DFT-HSE06 gives an O vacancy in amorphous InGaZnO4 of low density (4.75 g/cm³) (168-atom sample no. 8, Fermi level at the conduction band minimum, against ½O2) (remark: a learned potential made the glass; not checked against measurements) a formation energy at the most stable site (charge 0) of 2.49 eV.